* tetragonal N4 V1 Zr4 in I4/m, #87: PBEsol+DMFT max. long-lived d moment (PM state) 0.714 μ_B, maximum instantaneous local moment of a d shell 1.955 μ_B, quasi-particle mass in units of the bare band mass 1.488
* orthorhombic Co4 Fe1 Ir1 in Pmmm, #47, (110) surface, 8.2 Å film: HSE (remark: not the ground state; doubtful: it includes the strain energy of another functional's geometry) E_surf 2.13 J m⁻²